Formula	System	Method	Remark	Activation barrier (from the adsorbed state) [eV]	Transition-state energy (relative to the separated reactants) [eV]	Reverse barrier [eV]	Overall barrier (largest rise from any state to a later one) [eV]
(111) surface of silicon with one H atop every top-layer Si atom	etch step Cl2(g) → Cl (on a further Si) + Cl (on a further Si), with the surface's Si-Si and Si-Si parted, and Si-H formed (the first reaction of Cl2 near the Ge-Si back bond of (*Si)GeCl3), 1.15 nm² slab cell	r2SCAN+rVV10	this method missed its lab check on barriers; another bond may react more easily	0.65	0.38	1.21	0.65